{"formula": "WAl₄", "sg": "Cm, monoclinic", "case": "Mo_W defect (10-fold site), substituted fraction x = 1/6", "xc": "HSE", "near-Fermi-level density of states (DOS, window half-width ≈ 0.4 eV) [states/eV per atom]": 0.249}
{"formula": "Zr₄FeGa", "sg": "P4/mcc, tetragonal", "case": "Gaᵢ⁰ defect, 24-atom supercell, elemental reference states", "xc": "r²SCAN", "defect formation energy [eV]": 0.02}
{"formula": "RhMn₃Te₈", "sg": "R-3m, rhombohedral", "case": "sheet, thickness 1 layer", "xc": "r²SCAN", "near-Fermi-level density of states (DOS, window half-width ≈ 0.2 eV) [states/eV per atom]": 0.295, "maximum atom-resolved spin moment [μ_B]": 3.530}
{"formula": "VIr₃In₂(110)", "sg": "P4/mmm, tetragonal", "case": "8.2-Å-thick slab", "xc": "r2SCAN-L", "near-Fermi-level density of states (DOS, window half-width ≈ 0.2 eV) [states/eV per atom]": 0.701}
{"formula": "Mg₅Ni₃O₈", "sg": "R-3m, rhombohedral", "case": "V_Mg⁰ defect (site 2 of 3), 32-site supercell", "xc": "DD-r2SCANH", "remark": "doubtful: the moment doesn't fit the electron count, so bands are partly filled on this k-mesh", "theoretical widest gap in the density of states around E_F [eV]": 4.256, "theoretical energy separation between the highest filled and lowest empty states [eV]": 0.000, "total spin moment per cell [μ_B]": 11.5, "maximum atom-resolved spin moment [μ_B]": 1.696}
{"formula": "Ba₄BiI₅(100)", "sg": "Immm, orthorhombic", "case": "5.2-Å-thick slab", "xc": "r²SCAN", "conduction band minimum below the vacuum level [eV]": 1.99}
{"formula": "PdNi4Cu4", "sg": "I4/mmm", "xc": "optPBE-vdW", "remark": "doubtful: it includes the strain energy of another functional's geometry", "ΔH_f [eV atom⁻¹]": 0.02}
{"formula": "Sr₄Ta₂PN₅", "sg": "P1, triclinic", "case": "close dopant pair", "xc": "HSE", "shortest P–P distance [Å]": 3.785}
{"formula": "perovskite gadolinium orthochromite", "xc": "HISS", "remark": "not the ground state", "maximum atom-resolved spin moment [μ_B]": 6.928}
{"formula": "GeAs₂Te₄", "sg": "R-3m, rhombohedral", "case": "Cl_Ge defect, substituted fraction x = 1/4", "xc": "DFT-LDA", "remark": "doubtful: it includes the strain energy of another functional's geometry", "ΔE_sub [eV]": -0.02}
{"formula": "Nb2Mo2O11", "sg": "R-3m", "xc": "GGA-PBEsol", "theoretical E_g^dir [eV]": 2.160}
{"formula": "InGeS₃", "case": "sheet", "xc": "r2SCAN+SOC", "conduction band minimum below the vacuum level [eV]": 4.46}